Computed values

We ran r2SCAN meta-GGA on AlP (F-43m) with S on 3.12% of the P sites (7.6×10²⁰ cm⁻³) (periodic array of neutral dopants, at the undoped r2SCAN lattice, no spin-orbit coupling) (remark: not checked against measurements) and found that its band velocity at E_F normalised to the undoped value after correction for band folding by the dopant array is 1, its spectral weight retained by the unfolded band at E_F is 94 %, its relative S weight in the band's Fermi-surface states is 2.9 % and its projected weight of the undoped band on the atom to be replaced, at the Fermi surface is 1.5 %.
When C-doped AlAs (F-43m, 6.25% of Al sites substituted, 1.4×10²¹ cm⁻³) (periodic array of neutral dopants, at the undoped r2SCAN lattice, no spin-orbit coupling) is calculated with TASK on r²SCAN geometries (remark: not checked against measurements), the doped-to-undoped conduction band velocity ratio at the filling level for one electron per dopant, corrected for supercell band folding is 0.91, the unfolded conduction-band spectral weight at the Fermi level expected for one electron per dopant is 61 %, the contribution of carbon orbitals to the conduction band at the hypothetical Fermi surface for one electron per dopant is 21 % and the projected weight of the undoped conduction band on the atom to be replaced, at the level one electron per dopant would reach is 3.8 %.